First-principles data

1. hexagonal Ti$_{5}$AgSb$_{3}$ (No. 193): r²SCAN mean Bader basin volume (Ti) 12.1 Å³, mean Bader basin volume (Ag) 19.8 Å³, mean Bader basin volume (Sb) 28.1 Å³
2. trigonal AcPtI (No. 164): r²SCAN+rVV10 mean Bader basin volume (Pt) 26.9 Å³, mean Bader basin volume (Ac) 25.5 Å³, mean Bader basin volume (I) 51.6 Å³
3. Ca3Ge2 (P4/mbm): r²SCAN mean Bader basin volume (Ca) 16.8 Å³, mean Bader basin volume (Ge) 40.3 Å³
4. orthorhombic CaCuScTe$_{2}$S (No. 63): r²SCAN mean Bader basin volume (Ca) 14.6 Å³, mean Bader basin volume (Cu) 14.0 Å³, mean Bader basin volume (Sc) 11.2 Å³, mean Bader basin volume (Te) 38.1 Å³, mean Bader basin volume (S) 25.9 Å³
5. orthorhombic Am(BH$_{4}$)$_{2}$ (No. 43): r²SCAN mean Bader basin volume (Am) 21.7 Å³, mean Bader basin volume (B) 3.8 Å³, mean Bader basin volume (H) 9.9 Å³
6. monoclinic Y$_{2}$MoO$_{6}$: r²SCAN mean Bader basin volume (Y) 12.2 Å³, mean Bader basin volume (Mo) 9.3 Å³, mean Bader basin volume (O) 13.5 Å³
7. CeCr(AsO4)2 (P-3): r²SCAN+U mean Bader basin volume (Ce) 18.1 Å³, mean Bader basin volume (Cr) 7.6 Å³, mean Bader basin volume (As) 7.7 Å³, mean Bader basin volume (O) 14.0 Å³
8. monoclinic C$_{14}$H$_{10}$CdN$_{2}$O$_{5}$ (No. 13): r²SCAN+rVV10 mean Bader basin volume (N) 14.0 Å³, mean Bader basin volume (H) 5.2 Å³, mean Bader basin volume (Cd) 14.9 Å³, mean Bader basin volume (C) 9.7 Å³, mean Bader basin volume (O) 16.5 Å³
9. tetragonal MgRh$_{4}$In$_{3}$ (No. 139): r²SCAN mean Bader basin volume (Mg) 5.3 Å³, mean Bader basin volume (Rh) 19.4 Å³, mean Bader basin volume (In) 15.1 Å³
10. Hf6Co2N (P21/c): r²SCAN mean Bader basin volume (Hf) 16.8 Å³, mean Bader basin volume (Co) 21.5 Å³, mean Bader basin volume (N) 11.8 Å³
11. hexagonal YPt$_{5}$ (No. 191): r²SCAN mean Bader basin volume (Y) 15.0 Å³, mean Bader basin volume (Pt) 18.6 Å³
12. orthorhombic Co$_{3}$Pt (No. 65): r²SCAN mean Bader basin volume (Co) 10.8 Å³, mean Bader basin volume (Pt) 16.6 Å³